According to DFT (PBEsol), a RuO₂(110) slab in P4₂/mnm, #136 (15.8 Å film) has a density of states within about 0.2 eV of the Fermi energy of 0.619 states/eV per atom.

At the SevenNet-0 (machine-learned potential) level, indium incorporated on the mercury sublattice in AgHg₂BS₄ in Pmn2₁, #31 (1 in 8) shows a substitution energy of -0.94 eV.